{"formula": "monoclinic Sr₂LaOsO₆", "sg": "P2₁/c", "xc": "DFT-r2SCAN", "magnetization M [μB per atom]": 0.00}
{"formula": "rhombohedral CeUO₄", "sg": "R3̄m", "xc": "r2SCAN+U", "mean atomic volume [A^3/atom]": 13.7}
{"formula": "rhombohedral BaZrSb₂", "sg": "R3̄m", "xc": "r2SCAN+rVV10", "imaginary part of the interband dielectric function at 0.5 eV": 4.4, "imaginary part of the interband dielectric function at 0.75 eV": 18, "imaginary part of the interband dielectric function at 1 eV": 22, "imaginary part of the interband dielectric function at 1.25 eV": 18, "imaginary part of the interband dielectric function at 1.5 eV": 15, "imaginary part of the interband dielectric function at 2 eV": 8.3}
{"formula": "monoclinic C₁₀H₂₁ClN₂O", "sg": "P2₁", "xc": "r2SCAN+rVV10", "2p-projected electron count per C site in the occupied bands": 2.9, "barycentre of the filled part of the C 2p band referenced to the valence band edge Ev [eV]": -5.37, "1s-projected electron count per H site in the occupied bands": 0.6, "barycentre of the filled part of the H 1s band referenced to the valence band edge Ev [eV]": -5.61, "2p-projected electron count per O site in the occupied bands": 4.7, "barycentre of the filled part of the O 2p band referenced to the valence band edge Ev [eV]": -3.16}
{"formula": "tetragonal Cs₂BaI₂Cl₂", "sg": "I4/mmm", "xc": "r2SCAN+rVV10 shifted to the HSE06 gap", "long-wavelength refractive index": 1.69, "high-frequency dielectric constant ε∞": 2.87, "refractive index at 589 nm": 1.73, "double refraction at long wavelengths": 0.038, "Δn at 589 nm": 0.044, "Abbe number Vd": 29}
{"formula": "trigonal KPa(PO₄)₂", "sg": "P3̄", "xc": "DFT-r2SCAN", "electric field gradient Vzz at K [×10²¹ V/m²]": 2.17, "ηQ(K)": 0.00, "K quadrupolar coupling magnitude [MHz]": 3.17, "frequency of the uppermost K NQR line [MHz]": 1.58, "electric field gradient Vzz at Pa [×10²¹ V/m²]": -25.6, "ηQ(Pa)": 0.00}
{"formula": "monoclinic NaBiSn₂Br₈", "sg": "P2/m", "xc": "r2SCAN+rVV10", "valence-band separation Ev1 − Ev2 [eV]": 0.40}
{"formula": "orthorhombic CrTh₃N₆", "sg": "Cmc2₁", "xc": "DFT-r2SCAN", "electron effective mass for density of states calculations [m0]": 11, "electron effective density of states (Nc) at 300 K [cm⁻³]": 9.1e+20, "energy of the next conduction band above the lowest one [eV]": 0.00, "hole eff. mass [m0]": 1.9, "density-of-states mass md* for holes [m0]": 3.6, "effective density of states in the valence band at 300 K [cm⁻³]": 1.7e+20}
{"formula": "triclinic Hg₂RuBr₈", "sg": "P1̄", "xc": "r2SCAN+rVV10 shifted to the HSE06 gap", "calculated E_onset − Eg [eV]": 0.01, "optical absorption edge at 10 μm⁻¹ (direct transitions only) [eV]": 1.41}
{"formula": "monoclinic CsKNbSe₂S", "sg": "C2/m", "xc": "DFT-HSE06", "calculated minimum direct energy gap [eV]": 2.02, "calculated energy gap including spin-orbit interaction [eV]": 1.74}
{"formula": "La4CoNi3", "sg": "Pmm2", "xc": "DFT-r2SCAN", "density of states at the Fermi level [per eV per atom]": 0.75}
{"formula": "cubic Ba₂PmUO₆", "sg": "Fm3̄m", "xc": "r2SCAN+U", "remark": "4f levels left out", "E_above_hull [meV/atom]": 0.0, "mass density [g/cm³]": 7.12, "total magnetic moment μ_tot excluding 4f electrons [μB per formula unit]": 0.00}
{"formula": "SrCaMg2Bi4", "sg": "I4mm", "xc": "r2SCAN+rVV10", "R(450 nm) [%]": 47, "R(550 nm) [%]": 35, "R(633 nm) [%]": 27, "R(650 nm) [%]": 26}
{"formula": "tetragonal KPuSe₄", "sg": "P4/nbm", "xc": "r2SCAN+rVV10", "valence-band hole effective mass within the ab plane [m0]": 5.3}
{"formula": "monoclinic Mg₂HgTe₃", "sg": "Cc", "xc": "r2SCAN+rVV10", "C46 [GPa]": -5.2}
{"formula": "orthorhombic AuSb₃", "sg": "Cmmm", "xc": "r2SCAN+rVV10", "real permittivity ε′ at 633 nm": -39, "optical dielectric constant (imaginary part, 633 nm)": 15}